At the HSE06 on r2SCAN geometries level, a Ga atom (bonded to 4 O; 3.02 Å from the defect) at interstitial H (charge -1; as a hydroxyl; nearest metals Ga at 2.4 Å, Ga at 2.4 Å, In at 2.5 Å, In at 2.6 Å and Ga at 3.0 Å) in amorphous In-Ga oxide (In:Ga = 1:5) (remark: such values missed their lab check; a learned potential made the glass; metals trap two of the electrons, and in HSE06 such forms are almost never as stable as charge +1) shows a quadrupole coupling C_Q of ⁷¹Ga of 35.8 MHz.